DFT results

beta-PbF₂ (111), ligand transfer F* + SiHCl(CH3)2 → Cl* + SiHF(CH3)2, which hands Cl to a top Pb atom (originally bonded to 7 F), surface area of 1.35 nm² per cell | ωB97M-V//r²SCAN+rVV10 (remark: not checked against measurements; may include a rearrangement of the surface; other bonds change too) | reaction energy (from the separated reactants to the separated products): -0.82 eV | desorption energy of the gaseous product: 0.42 eV
CO_ads → C_ads + O_ads on Ru(0001) (F precoverage = 11.8 nm⁻²), in-plane cell area 1.02 nm² | rev-vdW-DF2 (remark: not checked against measurements) | reaction energy (each species adsorbed separately): 1.78 eV
reaction Al(iPr-amd)(CH3)2* → Al(CH3)2* + iPr-amd* on Al/Cu-terminated η2-CuAl(001) (axes b < c < a), iPr-amd: N,N'-diisopropylacetamidinate | rev-vdW-DF2 (remark: this method puts whole depositions too far uphill) | reaction energy (each species adsorbed separately): -0.44 eV
RuAl(110) with a terrace F coverage of 4.0 nm⁻², etch step *RuF3 + *F → RuF4(g) (the Ru is an adatom, and takes F from the terrace), surface area of 1.00 nm² per cell | RPBE//r²SCAN+rVV10 (remark: not checked against measurements; its electronic state is in doubt; r2SCAN+rVV10's magnetism here may be an artefact; the open-shell product is less sure) | reaction energy (to the separated products): 3.98 eV | desorption energy of the gaseous product: 2.83 eV
CFCCHC(CF₂)O(ads) → CF₂CCHCCF(ads) + O(ads) on Al/Cu-terminated θ-CuAl₂(101) | optB88-vdW//rev-vdW-DF2 (remark: not checked against measurements; the surface itself rearranges) | reaction energy (each species adsorbed separately): -1.37 eV
slab of Si(110) whose top-layer atoms are each capped with one H, etch step (*Si)(*SiH)2SiF + H2O2(g) → (*SiH)2SiF(OH) + *Si(OH) (H2O2 breaking the Si-Si back bond), simulation cell of 1.25 nm² | HSE06-D3(BJ)//r²SCAN+rVV10 (remark: not checked against measurements) | reaction energy (from the separated reactants to the product): -4.62 eV
bare Ti(0001), reaction AlMe3 → AlMe2* + Me* (dissociative adsorption), 1.19 nm² cell | r²SCAN+rVV10 (remark: not checked against measurements; other bonds change too; r2SCAN+rVV10's magnetism here may be an artefact) | reaction energy (from the separated reactants to the product): -3.66 eV
the reaction Al(N(CH3)2)Cl2* → AlCl2* + N(CH3)2* on Al-terminated NiAl(100) | RPBE//rev-vdW-DF2 (remark: this method puts whole depositions too far uphill) | reaction energy (each species adsorbed separately): 0.13 eV
Ir(hexafluoroacetylacetonate)* → Ir(CF₃C(O)CC(CF₃)O)* + H* on Ir(100), hfac: hexafluoroacetylacetonate | r²SCAN+rVV10//rev-vdW-DF2 (remark: this method puts whole depositions too far uphill) | reaction energy (each species adsorbed separately): -0.35 eV
SiH₃CH₃* → CH₃* + SiH₃* on silicon-terminated tetragonal MoSi₂(112) with 6.5 preadsorbed Br/nm², in-plane cell area 1.24 nm² | rev-vdW-DF2 (remark: not checked against measurements; the surface itself rearranges; the layer rearranges into a higher form than its reference, and a lower one may exist; the layer has a lower arrangement that the search missed) | reaction energy (each species adsorbed separately): -0.15 eV
the reaction N2H4* → NH2NH* + H* on Mo(110) precovered with 6.2 I per nm², 1.12 nm² cell | RPBE//rev-vdW-DF2 (remark: not checked against measurements) | reaction energy (each species adsorbed separately): -0.84 eV
reaction TaH2(NH3)Cp2* → TaH(NH3)Cp2* + H* on N-terminated ε-TaN(10-11) | rev-vdW-DF2 (remark: this method puts whole depositions too far uphill; an adsorbate's ring lies on the surface, and has nearly left its metal) | reaction energy (each species adsorbed separately): -0.53 eV